First-principles data

With r2SCAN meta-GGA, we obtain for Zn<sub>3</sub>MnZr<sub>4</sub> (space group P4/mmm, no. 123) a real part of the relative permittivity at 633 nm of 3.8 and an imaginary dielectric function ε<sub>2</sub>(633 nm) of 22.
With r2SCAN meta-GGA, we obtain for α-WSi<sub>2</sub> an intensity reflection coefficient at 450 nm of 52 %, an intensity reflection coefficient at 550 nm of 46 %, an intensity reflection coefficient at 633 nm of 44 % and an intensity reflection coefficient at 650 nm of 44 %.
With r2SCAN meta-GGA, we obtain for In<sub>2</sub>ZnRh<sub>4</sub>Y (space group P4/mmm, no. 123) a ρλ figure of merit along the worst transport axis of 28.8 ×10⁻¹⁶ Ω m².
With r2SCAN+U shifted to the HSE06 gap, we obtain for Zn2MnO3 (space group Cc) a refractive index in the long-wavelength limit of 2.00, an ε<sub>∞</sub> of 3.99, an index of refraction at 589 nm of 2.20, a zero-frequency electronic birefringence Δn(0) of 0.004, a birefringence at 589 nm of 0.107 and a direct absorption edge (α = 1 μm⁻¹) of 1.91 eV.